DFT results

According to DFT-LDA, the perovskite phase of NaTaO3 ((001) film at 0% biaxial strain, space group Pnma, pseudocubic axes a ≤ b) (remark: not checked against measurements) has a cell parameter a of 3.847 Å, a lattice constant b of 3.847 Å, a lattice parameter c of 3.846 Å, a V_f.u. of 56.89 Å^3, a mean interoctahedral B–X–B bond angle of 154.8 ° and a maximum deviation of the cell angles from 90° of 0.9 °.

According to PBEsol ΔSCF on r2SCAN+rVV10 geometries, a C atom (bonded to H and 2 C; one of 5 alike) of intact adsorbed aniline on Mo(110)-(2×1) with 0.5 ML of O in threefold hollow sites (coverage 0.89 per nm²) (remark: not checked against measurements) has a ΔE_B(C 1s) with Φ of the adsorbate-free surface added, referenced to the C site in gaseous PhNH2 bonded to H and 2 C at heavy-atom distances of 1.39 and 1.39 Å of -0.56 eV.

According to r²SCAN, an O atom (bonded to 3 Zn; to 4 Zn without the defect; 1.59 Å from the defect) at interstitial H (charge +1; as a hydroxyl; nearest metals Zn at 2.3 Å, In at 2.5 Å, Zn at 2.7 Å, Zn at 2.7 Å and Zn at 2.8 Å) in a-InZnO (In:Zn = 1:3) (remark: not checked against measurements; a learned potential made the glass; includes a lasting rearrangement of the glass; without the cell's charged background, about 0.2 eV higher per unit of positive charge; with the core hole its sign may differ) has an initial-state O 1s core-level shift (CLS) from the mean O binding energy in the defect-free film of -0.31 eV and an O 1s binding energy shift in the initial-state approximation, relative to the same atom without the defect of -0.42 eV.

According to LAK on r2SCAN geometries, an In atom (neighbours O at 2.05, 2.12, 2.18, 2.19 and 2.22 Å; nearest metal Zn at 3.06 Å; 4.6 Å from the defect) at an O vacancy holding one H (charge 0; as H on metal; the missing O was bonded to 3 In; nearest metals In at 2.1 Å, In at 2.1 Å, In at 2.2 Å, Zn at 2.9 Å and Ga at 3.5 Å) in amorphous InGaZnO4 (cooled at 3 K/ps) (remark: a learned potential made the glass; it may ionize in a larger cell; this form is never the stable one in HSE06) has an integrated s spin density within the atom's PAW sphere of 0.005 electrons, a p-orbital spin population in the atom's PAW sphere of 0.004 electrons and a d-projected spin population within the atomic PAW sphere of 0.001 electrons.

According to r²SCAN, interstitial Pt in beta-Si3N4 (space group P63/m) (charge -2, atom: Pt with 5 Si at 2.47 to 3.10 Å and 9 N at 2.65 to 2.97 Å, part of the defect) has a ground-state Bader charge of Pt of -1.30 e.

At the r²SCAN level, the superlattice intrinsic stacking fault on (111) in Al3Sc (space group Pm-3m) (with a shift of 1/3[-1-12], under 3% compressive strain along the plane's normal, counting the work against that constant stress) (remark: rough) shows a normal displacement across the fault (positive for expansion) of -0.12 Å.

At the LDA on r2SCAN+rVV10 geometries level, a short-circuited Ru(0001)/ZrO2(111)/Ru(0001) capacitor with a polar Pca2_1 film (6 cation planes thick, hcp Ru strained to fit the film, abrupt single-domain model, polarization counted from cubic fluorite) (remark: the same calculation in r2SCAN+rVV10 missed its lab check; includes any change in the interface's bonding) shows a change in electron Schottky barrier height on polarization reversal (P away from minus toward the electrode) of -0.20 eV.

At the ωB97M-V//ωB97X-D3(BJ) level, MoCl4 + HN(CH3)2 → Mo(N(CH3)2)Cl3 + HCl (protonolysis, gas phase) (remark: this method missed its lab check on transition metals' reaction enthalpies) shows an enthalpy of reaction at 298 K of 7.5 kJ mol⁻¹, a Gibbs free energy of reaction at 100 °C and 1 bar of 10.0 kJ mol⁻¹, a Gibbs free energy of reaction at 200 °C and 1 bar of 10.8 kJ mol⁻¹, a Gibbs free energy of reaction at 300 °C and 1 bar of 11.5 kJ mol⁻¹ and a Gibbs free energy of reaction at 400 °C and 1 bar of 12.0 kJ mol⁻¹.

At the r²SCAN level, Mg on Si's site in 4H-SiC (space group P63mc) (on the 2a site with 4 C neighbours at a mean 1.88 Å) shows a minimum Mg–C interatomic distance in charge state -1 of 2.06 Å and a Mg off-site displacement, q = -1 of 0.04 Å.

According to rev-vdW-DF2, star-C4 adsorbed on Ru(0001) (star-C4: three bare carbon atoms around a fourth) has a nearest surface Ru distance from adsorbate C of 2.02 Å and an adsorbate C–C bond length of 1.51 Å.

According to harmonic transition-state theory on RPBE//rev-vdW-DF2, the reaction Ta((CH3)3CN)(N(CH3)2)3(NH3)* → Ta((CH3)3CN)(N(CH3)2)3* + NH3* on N-terminated ε-TaN(10-11) has a log10(k_1/s⁻¹), forward step, T = 200 °C of 11.2, a log10(k_1/s⁻¹), forward step, T = 300 °C of 11.6, a log10(k_1/s⁻¹), forward step, T = 400 °C of 11.9 and a log₁₀(k_−1/s⁻¹), reverse step, per site with θ = 1 for each reacting adsorbate, T = 300 °C of -4.6.

At the DFT-LDA level, polar o-Hf0.5Zr0.5O2 with 6.25% of the cations replaced by La and 1.56% of the O sites left vacant as compensation ((001) film at -1% biaxial strain, one quasi-random Hf15Zr15La2O63 cell) (remark: not checked against measurements) shows an average low-frequency dielectric constant at constant strain of 23.1, an out-of-plane static relative permittivity of the film, strain-clamped of 25.0, a tr(ε_∞)/3 of 5.30, a static relative permittivity ε_r along the long axis a at constant strain of 20.2, a static relative permittivity ε_r along the b axis at constant strain of 24.1 and a low-frequency dielectric constant along [001], the polar axis, at constant strain of 25.0.

According to HSE06 + Boltzmann transport with a constant mean free path, orthorhombic RhMgLa (space group No. 62) (r2SCAN structure, axes b < a < c) (remark: the same calculation in r2SCAN missed its lab check; so anisotropic that a polycrystal's value can lie far from the mean) has an effective carrier density derived from the magnitude of the averaged Hall coefficient at 295 K of 1.30 ×10²² cm⁻³ and a Hall mobility μ_H at 295 K per nanometer of mean free path of 1.77 cm²/(V s).

According to r²SCAN, interstitial Ni in monoclinic HfO2 (space group P21/c) (charge 0) (remark: such values missed their lab check, which had only other elements; the frozen core may make Hf's shifts 10 to 20% too large) has an initial-state Hf 4f core-level binding-energy shift relative to the perfect crystal (single atom 2.6 Å from the defect center, lower value of the 2 inequivalent sites at that distance) of -0.21 eV, an initial-state chemical shift of the hafnium 4f binding energy, referenced to the perfect lattice, for the atom with the higher value of 2 distinct kinds lying 2.6 Å from the centre of the defect of -0.03 eV, an initial-state ΔBE(Hf 4f) w.r.t. perfect crystal (one atom at r = 2.7 Å from defect center, 3rd highest value of 3 site types at this r) of -0.14 eV, a Hf 4f BE(defective) − BE(pristine), initial state only, single atom, 2nd highest value of 3 kinds of site at 2.7 Å from the defect centre of -0.07 eV, an initial-state Hf 4f core-level binding-energy shift relative to the perfect crystal (single atom 2.7 Å from the defect center, highest value among 3 inequivalent sites at that distance) of 0.01 eV and an initial-state Hf 4f core-level binding energy shift relative to the pristine crystal for an atom 3.0 Å from the defect center of 0.16 eV.

According to transition-state theory on r2SCAN+rVV10, the reaction [C4H10O2Si]H* + Ru(EtCp)2 → [C4H10O2Si]Ru(EtCp)* + EtCpH (Ru(EtCp)2 = bis(ethylcyclopentadienyl)ruthenium) at a full inhibitor layer of butyltrihydroxysilane (bound by Si(nBu)(OH)3 + H* → SiC4H11O2* + H2O; 2.8 per nm²), less one molecule per cell, on amorphous SiO2 with 4.1 OH/nm² (1.45 nm² cell, gas at 10 Pa) (remark: not checked against measurements; an unconfirmed saddle; one patch of a glass that a learned potential made; the product can fall back, so it assumes a further step that takes 1 s; the separated products may be too high; the slab has a lower form; with estimated vibrations) has a log10 of net reaction events per site per second at 150 °C, disregarding competing reactions of -18.4, a log10 of net reaction events per site per second at 250 °C, disregarding competing reactions of -15.7 and a log10 of net reaction events per site per second at 350 °C, disregarding competing reactions of -13.0.

At the r2SCAN with semicore states level, an O atom (bonded to 2 Ga and 1 Zn at 1.88 to 1.93 Å) in amorphous oxide with a metal composition of In:Ga:Zn = 1:3:2 (defect-free, quenched sample 1) (remark: such values missed their lab check; a learned potential made the glass) shows a C_Q(¹⁷O) of 6.01 MHz.